Simulation summary

## Cu2 Mg1 S4 Si1 [P3̄m1, no. 164]
PBE results
electronic DOS in a window of about ±0.2 eV centered on the Fermi energy: 0.420 states/eV per atom